| crystal | space group | theory | V/N [Å^3/atom] |
|---|---|---|---|
| calcium hafnate (CaHfO₃) | R3̄, rhombohedral | r²SCAN | 13.5 |